Computed values

At the PBEsol on HSE06 geometries level, arsenic incorporated on the oxygen sublattice in monoclinic zirconia (P21/c, monoclinic) (charge +2, spin 1/2, on the O site with 3 Zr at a mean 2.09 Å, about C1 symmetry, nucleus: Zr with 6 O at 2.05 to 2.21 Å and 1 As at 2.58 Å, 2.58 Å from the atom with the most spin) (remark: this charge is never the stable one; the isotropic part is numerically unsure by about 3 MHz; the isotropic part lacks core polarization) shows an isotropic ⁹¹Zr hyperfine coupling a of -4.23 MHz.